{"compound": "LuWO4", "space_group": "P2/c", "method": "HSE06, on the structure from r²SCAN+U+rVV10, of the electrons alone, at long wavelengths", "birefringence": 0.090, "refractive index": 2.149}
{"compound": "Na2HgSnS4", "space_group": "I-4", "method": "HSEsol, of the electrons alone, at long wavelengths", "birefringence": 0.060, "refractive index": 2.106}